With LAK on r2SCAN geometries, we obtain for an H atom (neighbours In at 1.83 Å (which has 3 O), In at 1.97 Å (5 O); nearest O at 2.67 and 2.69 Å) at an O vacancy holding one H (charge +1; as H on metal; the missing O was bonded to 2 In and 1 Zn; nearest metals Zn at 2.1 Å, In at 2.1 Å, In at 2.1 Å, Ga at 3.0 Å and Zn at 3.5 Å) in a-InGaZnO$_{4}$ (cooling rate 3 K/ps) (remark: such values missed their lab check, which had only other elements; a learned potential made the glass) a NQCC C_Q for ²H of 0.063 MHz and an electric field gradient asymmetry parameter of 0.23.